DFT results

crystal, symmetry, system, functional, remark, result
monoclinic Ge11C, No. 8, -, revTPSS, doubtful: it includes the strain energy of another functional's geometry, energy of formation 0.19 eV/atom
rhombohedral NiO (nickelous oxide), No. 166, -1.2% isotropic strain within the (11-20) plane, rigid-ion Morse (force field), -, "energy relative to the unstrained cell 3.282 meV/atom; mean in-plane stress, positive in tension -4.850 GPa"
orthorhombic SnAl2O5, No. 62, -, PBEsol, -, volume 11.8 Å³/atom
Zr3Ti3In2C2, Pmmm, -, PBE, -, volume 17.3 Å³/atom